In$_3$Ga$_3$As$_4$Sb$_2$ (Pm), neutral In$_\text{Ga}$ (site 2 of 3), 24-atom cell, μ$_i$ = μ$_i$(pure element) | MS-PBEl (remark: doubtful: it includes the strain energy of another functional's geometry) | defect formation energy 0.18 eV
Cu13Zn3 (P-6m2), Li substituting for Zn (site 1 of 2), 1 in 9 | hybrid DFT (HSE06) | DOS within ~0.4 eV of E$_F$ 0.222 states/eV per atom
Pt$_7$Cu$_2$ (P$\bar{3}$1m) | DFT (LDA) (remark: doubtful: it includes the strain energy of another functional's geometry) | formation energy -0.06 eV/atom
PbSnS$_2$ (P3m1), neutral V$_\text{Pb}$, 36-atom cell, μ$_i$ = μ$_i$(pure element) | hybrid DFT (HSE06) (remark: doubtful: it includes the strain energy of another functional's geometry) | defect formation energy 1.72 eV
BaSrGeS4 (P21/m) | hybrid DFT (HSE06) | median optical excitation energy 7.580 eV
SrCa$_2$O$_3$ (P$\bar{3}$m1) | hybrid DFT (HSE06) | calculated E$_g$ 5.00 eV
Au$_2$AgZn (P4/mmm), (110) facet, 8.3 Å thick film | hybrid DFT (HSE06) (remark: doubtful: it includes the strain energy of another functional's geometry) | specific surface energy 0.91 J m-2
Cd$_3$ZnSe$_4$ (P$\bar{4}$3m) | DFT (LDA) | calculated largest E$_g$ near the Fermi energy 0.389 eV | calculated HOMO-LUMO energy gap ΔE$_{HL}$ 0.389 eV
Zr2Pt2SSe7 (P3m1), Bi substituting for Se (site 3 of 7), 1 in 21 | HSE06+D3(BJ) | DOS within ~0.4 eV of E$_F$ 0.172 states/eV per atom
CaCo6Sb4 (P-6m2), Ge substituting for Sb (9-fold site), 1 in 12 | hybrid DFT (HSE06) | DOS within ~0.4 eV of E$_F$ 0.208 states/eV per atom | spin polarization near the Fermi level 31.32 %
pyrite-type PtP$_2$ (Pa$\bar{3}$), Te$_\text{P}$, 1-in-32 replacement | PET-OMat-S (machine-learned potential) | substitution energy E$_{sub}$ 1.56 eV
Ba5V5O14 (P-3m1), Bi substituting for V (site 2 of 3), 1 in 5 | BEEF-vdW | DOS within ~0.4 eV of E$_F$ 0.280 states/eV per atom | spin polarization near the Fermi level 61.37 % | net magnetic moment of the simulation cell (spin only) 1.002 Bohr magnetons | largest atomic spin magnetic moment 1.114 Bohr magnetons
ScAsO$_4$ (P2$_1$/c) | LAK | volume per atom 10.6 A^3/atom
YWN$_3$ (Ama2) | DFT (r2SCAN) | volume per atom 14.8 A^3/atom
Ag$_7$Al (P4/mmm), neutral V$_\text{Ag}$ (site 3 of 4), supercell size: 32 atoms, chemical potential limit: Ag-rich | r2SCAN+rVV10 (remark: doubtful: it includes the strain energy of another functional's geometry) | defect formation energy 1.03 eV
GaAl$_5$ (P$\bar{6}$m2), Sn$_\text{Ga}$, 1-in-4 replacement | DFT (r2SCAN) | lattice parameter a 2.861 angstrom | c lattice constant 14.12 angstrom | doped-site bond distance d$_{avg}$, averaged over the 12 nearest neighbours 2.932 angstrom | relative change in volume per atom 2.924 %
6H-Ba$_4$Ta$_2$O$_9$ (P6$_3$/m), Ag$_\text{Ta}$, 1-in-4 replacement | HISS | calculated HOMO-LUMO energy gap ΔE$_{HL}$ 3.662 eV
Mg2VNi9 (P4/mmm), Ta substituting for V, 1 in 4 | r2SCAN+rVV10 (remark: doubtful: it includes the strain energy of another functional's geometry) | substitution energy E$_{sub}$ -0.44 eV
MgSi$_2$O$_5$ (Cmcm), (001) facet, 9.6 Å thick film | r2SCAN+D3(BJ)-ATM | electron affinity 3.46 eV
InGa$_2$ (Fd$\bar{3}$m), Hg$_\text{In}$, 1-in-8 replacement | DFT (r2SCAN) | lattice parameter a 7.966 angstrom | doped-site bond distance d$_{avg}$, averaged over the 16 nearest neighbours 3.335 angstrom | relative change in volume per atom -0.055 %
HfCrAl$_4$ (Pmma), (001) facet, 13.1 Å thick film | HSE12 | net spin moment 0.52 μB per atom
Mg$_2$NiTe$_3$ (P6$_3$22) | DFT (r2SCAN) (remark: not the ground state; doubtful) | DOS within ~0.4 eV of E$_F$ 0.477 states/eV per atom | highest zone-center phonon frequency of the computed cell 269.6 cm⁻¹
Ca$_2$AgAl$_7$ (C222), Sn$_\text{Al}$ (site 4 of 5), 1-in-21 replacement | DFT (r2SCAN) | DOS within ~0.4 eV of E$_F$ 0.253 states/eV per atom
K2Ag2TiS4 (C222), Ga substituting for Ti, 1 in 4 | r2SCAN+D3(BJ) | calculated largest E$_g$ near the Fermi energy 1.935 eV | calculated HOMO-LUMO energy gap ΔE$_{HL}$ 0.000 eV